r2SCAN + Kubo-Greenwood on PBEsol geometries predicts that a-Ir₅₀Ti₅₀ (melt-quenched, atoms at rest) (remark: this method missed its lab check on glasses; a learned potential made the glass) has a resistivity at 0 K of 205 μΩ-cm.
rev-vdW-DF2 gives SiHN(C(CH₃)(NCH₃))(CH₃)/NiSi(010) (Ni/Si-terminated, b < a < c) (remark: this method missed its lab check) a formation energy w.r.t. CH₄(g) + NH₃(g) + SiH₄(g) + H₂(g) of 1.91 eV.